First-principles data

P_i in hafnon (HfO4Si) was studied in r²SCAN with HSE06 band edges (remark: a lower state may be missing; a charge may not be stable; an unsure finite-size correction; the carriers may be the host's own; the host's gap may be too narrow), where its (3−/5−) CTL above the VBM equals 7.02 eV and its (3−/5−) CTL below the CBM equals 0.23 eV.
Within PBEsol on r²SCAN+rVV10 geometries, an M-phase (P21/c) HfO2 (110) film with 8 layers of metal ions and vacuum on both sides (clean film held at -3% biaxial lattice strain) (remark: not checked against measurements) is found to have a surface energy σ (mean of both faces, relative to the equally strained crystal) of 1.68 J/m^2, a relative energy (unstrained monoclinic P21/c bulk taken as zero) of 542.3 meV per cation, a ΔE_bulk of the parent crystal at the same strain vs. the strain-free m-phase (P21/c) of 74.8 meV per cation and an absolute vacuum-level difference between the two surfaces of 0.00 eV.
Within ωB97M-V/SMD//B3LYP-D4 with no outer waters, the binding of NO3⁻ to [Ru(NO3)2(H2O)4]⁺ in water to form [Ru(NO3)3(H2O)3] and H2O (ligand, in any protonation state: nitrate) (remark: this method missed its lab check; the method's mean absolute error on like measurements is 8.1 log units) is found to have a log K for binding at 25 °C of 3.9 and a standard free energy of reaction (ΔG°_r, 25 °C) of -22.1 kJ mol⁻¹.
Within G₀W₀@r²SCAN + r²SCAN relaxation energies, H_Ge in zinc-blende Ge0.5Si0.5 (remark: a charge may not be stable; not converged with the cell's size; not checked against measurements) is found to have a (+/0) CTL above the VBM of 0.20 eV and a (−/2−) CTL above the VBM of 1.02 eV.